1. Ir [Fm-3m], step along [1-10] on the (110) surface, unreconstructed, one layer high, from the vicinal (7 7 -1) surface with terraces 13.4 Å wide: PBEsol (remark: the same calculation in r2SCAN+rVV10 missed its lab check; not converged with the slab's thickness or the k-mesh; the unreconstructed terrace may be unstable against steps) step formation energy per period -123 meV, step formation energy per length -45.4 meV/Å
2. platinum [Fm-3m], loosely packed step along the [11-2] direction on the (111) facet, vicinal model: unreconstructed (465), single-height steps, terrace width = 13.8 Å: PBEsol (remark: the same calculation in r2SCAN+rVV10 missed its lab check) step formation energy per period 707 meV, step formation energy per length 147.5 meV/Å